Computed values

[rev-vdW-DF2] the reaction CH3OH* → CH2OH* + H* on Ru(0001) precovered with 3.1 Me-amd per nm², 1.59 nm² cell, Me-amd: N,N'-dimethylacetamidinate (remark: this method missed its lab check on clean surfaces' barriers; it binds differently on the clean surface; the clean surface's cell may differ in width): coverage-induced shift of the transition-state energy from its clean-surface value, both relative to the gas phase = 0.60 eV
[RPBE//rev-vdW-DF2] HI* → H* + I* on F-precovered Mo(110) (10.7 F/nm²), slab area 1.12 × 10⁻¹⁴ cm² per cell (remark: the layer has a lower arrangement that the search missed; the layer rearranges into a higher form than its reference, and a lower one may exist; the saddle is mainly another motion than the bond's breaking; the clean surface's value is doubtful; the top lies below the separated reactants or products): coverage-induced shift of the transition-state energy from its clean-surface value, both relative to the gas phase = 0.18 eV
[optB88-vdW//rev-vdW-DF2] the reaction Ir(EtCp)(cod)* → Ir(cyclo[C(CHCH3)CHCHCHCH])(cod)* + H* on Ir(111) precovered with 3.7 CO per nm², 1.61 nm² cell, cod: 1,5-cyclooctadiene (remark: the same calculation in rev-vdW-DF2 missed its lab check on clean surfaces' barriers; it binds differently on the clean surface): coverage-induced shift of the transition-state energy from its clean-surface value, both relative to the gas phase = -0.11 eV
[rev-vdW-DF2] loss of one N atom from adsorbed N₂O to the Rh(111) surface, leaving NO* and N*, at an oxygen precoverage of 9.9 atoms per nm², slab area 1.01 × 10⁻¹⁴ cm² per cell (remark: this method missed its lab check on clean surfaces' barriers; the barrier may be far too high, as the path may not begin at the reactant's lowest pose; the layer rearranges into a higher form than its reference, and a lower one may exist; the search may have missed a lower arrangement of the layer; the saddle is mainly another motion than the bond's breaking; it binds differently on the clean surface): coverage-induced shift of the transition-state energy from its clean-surface value, both relative to the gas phase = 1.66 eV